Simulation summary

When the reaction O-H* + HfCp2Cl2 → O-Hf(C5H5)Cl2* + CpH (HfCp2Cl2 = dichlorobis(cyclopentadienyl)hafnium) on amorphous Ta2O5 surface bearing 4.7 OH groups per nm² (simulation cell cross-section 1.27 nm²) is calculated with r2SCAN+rVV10 (remark: not checked against measurements; one patch of a glass that a learned potential made; the slab has a lower form), the reaction energy to the adsorbed products, relative to the separated reactants is -1.33 eV, the ΔE_rxn (separated reactants → separated products) is -0.75 eV and the product desorption energy is 0.58 eV.
When decohesion at a (100) layer of indium atoms substituting for silicon in Si (space group Fd-3m) (In coverage 1.69 atoms nm⁻² or 1 per 4 primitive 1×1 cells, no net cell charge, cleavage through a 1.36 Å interlayer gap) is calculated with r²SCAN, the unrelaxed W_sep at large separation is 4.261 J m⁻².
We ran LDA on r2SCAN geometries on slip by 1/6[11-2] on (111) in Al (space group Fm-3m) (under 3% compressive strain along the plane's normal, counting the work against that constant stress) (remark: not checked against measurements) and found that its unstable SFE with out-of-plane relaxation only is 224 mJ/m² and its GSFE at full slip (normal relaxation only) is 161 mJ/m².
We ran RPBE on GaN (space group P63mc) (wurtzite, (10-10)[-12-10] shear, all other stress components relaxed) (remark: not checked against measurements) and found that its critical engineering shear strain at the stress peak is 28 %.
We ran RPBE on a P interstitial in TaSi2 (space group P6222) (remark: not checked against measurements) and found that its relative formation energy of P (most stable site = 0) under extreme Ta-rich conditions, at which a native defect forms at no energy cost is 4.98 eV, its relative formation energy of P (most stable site = 0) under extreme Si-rich conditions, at which a native defect forms at no energy cost is 3.10 eV and its defect formation energy relative to the lowest-energy P site, with chemical potentials halfway between their extremes is 4.04 eV.
When octafluorocyclobutane adsorbed on bare NiAl(110) (undissociated, 1.08 molecules/nm²) is calculated with r2SCAN+rVV10, the surface deformation energy is 0.00 eV, the deformation energy of the adsorbate is 0.01 eV, the interaction energy between the deformed adsorbate and the deformed surface is -0.33 eV and the non-local van der Waals contribution to the adsorption energy is -0.26 eV.
We ran r2SCAN+rVV10 on single Pd atom on freestanding graphene containing a C monovacancy at 2% biaxial tension (adsorption geometry, 71-atom sheet under periodic boundary conditions) and found that its adatom-side work function is 4.05 eV.
We ran r2SCAN on PBEsol geometries on randomly located oxygen interstitial defects (O_i) in NiSi2 (space group Fm-3m) (c = 12.1/100 per lattice site) (remark: many defects may have changed form on relaxing; not fully relaxed) and found that its DOS at EF is 0.23 states/(eV atom).